Computed values

ordered Ga₀.₅In₀.₅LuO₃ (space group R3, #146) by PBE+D3 => mixing enthalpy with respect to R3 GaIn₃O₆ and R3 GaLu₃O₆ -0.538 meV per atom